Calculations on a (11-20)-oriented InGaAlP3 surface (P3m1) (t_film = 4.0 Å) with DFT-PBEsol yield an E_vac − E_CBM of 3.6 eV. Calculations on L12 Cu3Pt with DFT-PBEsol yield a θ_D^el of 317.3 K. Calculations on the Te_As defect in ordered In0.5Al0.5P0.75As0.25 (Pm) (1 out of 4) with AM05 yield a calculated largest spacing between adjacent energy levels near the Fermi level of 0.951 eV and a calculated E_LUMO − E_HOMO of 0.000 eV. With RPBE, we obtain for a (11-20)-oriented InGaNAs surface (P3m1) (t_film = 3.6 Å) an ionization energy of 5.0 eV.